Calculated properties

Zr7As4 (P-1), Bi substituting for As (site 4 of 4), 1 in 16 / rMS-RPBEl / electronic DOS in a window of about ±0.4 eV centered on the Fermi energy 0.672 states/eV per atom
ScZnIn (P63mc), neutral Sc vacancy, 36-atom cell / DFT (PBEsol) / electronic DOS in a window of about ±0.4 eV centered on the Fermi energy 0.495 states/eV per atom
Y3AsS2 (P-3m1), (11-20)-oriented surface, 9.8-Å-thick slab / hybrid DFT (HSE06) / electronic DOS in a window of about ±0.2 eV centered on the Fermi energy 0.480 states/eV per atom
Cd2SeTe (P4/nmm), (100) surface, 4.2 Å film / PBEsol+D3(BJ) / E_vac − E_CBM 4.13 eV